DFT-r2SCAN predicts that the (111) surface of L1_2 Al3Zr with one N adatom per cell (slab cell with in-plane area A = 116 Å^2) has a mean Al–N bond distance across the interface between added atoms and substrate of 1.84 Å and a mean Zr–N bond distance across the interface between added atoms and substrate of 2.00 Å. DFT-r2SCAN gives L12 Al3Lu(111) with one adsorbed N atom per cell (120 Å² surface cell) a mean Al–N bond distance across the interface between added atoms and substrate of 1.81 Å and a mean Lu–N bond distance across the interface between added atoms and substrate of 2.09 Å. DFT-r2SCAN gives D513 Ni2Al3(11-20) with one adsorbed N atom per cell (slab cell with in-plane area A = 135 Å^2) a mean Al–N bond distance across the interface between added atoms and substrate of 1.93 Å and a mean Ni–N bond distance across the interface between added atoms and substrate of 1.85 Å. DFT-r2SCAN predicts that L12 Al3Zr(111) under a thin melt-quenched TiN layer (layer with 43 atoms nm⁻², mean of 2 structures, cell cross-section 116 Å²) (remark: a learned potential made the layer) has a mean Al–N bond distance across the interface between added atoms and substrate of 1.95 Å, a mean Al–Ti bond distance across the interface between added atoms and substrate of 2.87 Å, a mean Zr–N bond distance across the interface between added atoms and substrate of 2.29 Å and a mean Zr–Ti bond distance across the interface between added atoms and substrate of 3.17 Å.